Computed values

Calculations on the (310) surface plane of Hg2BeTe3 (space group Cmc21) with r2SCAN+rVV10 yield an E_surf of 0.30 J/m2. Calculations on the (011) surface plane of Sc12Cu5In (space group Immm) with DFT-r2SCAN yield an E_surf of 1.42 J/m2.